Computed values

When the reaction O-[C3H9Si]* + WF6 → O-WF5* + [C3H9Si]F at a full inhibitor layer of (dimethylamino)trimethylsilane (bound by SiMe3(NMe2) + H* → SiC3H9* + C2H7N; 2.8 per nm²) on amorphous SiO<sub>2</sub> with 4.1 OH/nm² (cell footprint 1.45 nm²) is calculated with r2SCAN+rVV10 (remark: one patch of a glass that a learned potential made; the slab has a lower form), the net Bader charge of the reacting O atom at the TS is -1.44 e, the net Bader charge of the reacting Si atom at the TS is 2.95 e, the net Bader charge of the reacting W atom at the TS is 3.45 e and the net Bader charge of the reacting F atom at the TS is -0.75 e.